Simulation summary

We ran DFT (r2SCAN) on the (001) surface of orthorhombic CaTiO3 (Pnma) (10.7 Å film) and found that its ionization energy is 6.4 eV.
We ran HSEsol on a two-dimensional crystal of ZnSn3O4 (#25) (2-layer stack) (remark: doubtful) and found that its ionization energy is 5.2 eV.
We ran rev-vdW-DF2 on a two-dimensional crystal of CuTeBr (#70) (2-layer stack) and found that its ionization energy is 5.2 eV.
When a sheet of beta-InSe (P63/mmc) (3 layers) is calculated with HSE06@PBE, the ionization energy is 5.9 eV.